DFT results

With isotropic Eliashberg theory in PBEsol, we obtain for L21 Au2HfIn a superconducting transition temperature from isotropic Eliashberg theory of 0.3 K.
Calculations on ScNi (space group Pm-3m) with isotropic Eliashberg theory in PBEsol yield a superconducting transition temperature from isotropic Eliashberg theory of 0.0 K.
With isotropic Eliashberg theory in PBEsol, we obtain for CaZrTcH6 (space group F-43m) a superconducting transition temperature from isotropic Eliashberg theory of 13.3 K.
With isotropic Eliashberg theory in PBEsol, we obtain for Ni3CdZn2 (space group P4/mmm) a superconducting transition temperature from isotropic Eliashberg theory of 0.0 K.
With isotropic Eliashberg theory in PBEsol, we obtain for Sc2BeZn3 (space group R-3m) a superconducting transition temperature from isotropic Eliashberg theory of 1.9 K.
With isotropic Eliashberg theory in PBEsol, we obtain for CaBiTe2 (space group P4/mmm) a superconducting transition temperature from isotropic Eliashberg theory of 2.5 K.
With isotropic Eliashberg theory in PBEsol, we obtain for Zr4CN3 (space group R-3m) a superconducting transition temperature from isotropic Eliashberg theory of 4.8 K.
Calculations on Mg2Cd (space group Cmcm) with isotropic Eliashberg theory in PBEsol yield a superconducting transition temperature from isotropic Eliashberg theory of 0.0 K.